First-principles data

When a Ga atom (neighbours O at 1.83, 1.84, 1.86 and 1.88 Å; nearest metal Zn at 2.93 Å; 4.13 Å from the defect) at an O vacancy (charge +1; the missing O was bonded to 2 Ga and 1 Zn; nearest metals Ga at 1.6 Å, Zn at 2.0 Å, Ga at 2.5 Å, Ga at 2.8 Å and Ga at 3.2 Å) in a-Ga-Zn-O (cation ratio Ga:Zn = 5:1) is calculated with LAK on r2SCAN geometries (remark: a learned potential made the glass; this form is never the stable one in HSE06), the s-projected atomic spin population (PAW sphere) is 0.003 electrons, the p spin population ρ_p inside the atom's PAW sphere is 0.003 electrons and the net spin of d character in the atom's projector augmented-wave sphere is 0.001 electrons. When NH2/fluorinated m-HfO2(-111) (18.3 F nm⁻²) (intact molecule, surface coverage 0.76 nm^-2) is calculated with r2SCAN+rVV10 (remark: the surface is metastable, as it has a lower form; a bond of the surface opens), the net QTAIM charge of the adsorbate is 0.09 e, the E_vac(after adsorption) − E_vac(before adsorption) is -0.49 eV and the absolute Hirshfeld spin moment of the adsorbate is 0.90 Bohr magnetons.